Computed values

| Compound | Symmetry | Case | Functional | Remark | Total energy with respect to the R3m configuration with 25% unlike-atom pairs [meV/atom] |
|---|---|---|---|---|---|
| B5P2AsSb2 | R3m | R3m order with 0% unlike pairs | DFT-PBEsol | - | 1.958 |
| ordered ZnSe₀.₅Te₀.₅ | R3m | R3m configuration, 38% heteroatomic pairs | DFT-HSE06 | - | 0.822 |
| CuPt-ordered In₀.₅Ga₀.₅P | - | R3m configuration, 50% heteroatomic pairs | GFN1-xTB (tight binding) | doubtful: it includes the strain energy of another functional's geometry | -27.62 |
| ordered HgS₀.₅Se₀.₅ | R3m | R3m configuration, 50% heteroatomic pairs | PBEsol+D3 | doubtful: it includes the strain energy of another functional's geometry | 0.092 |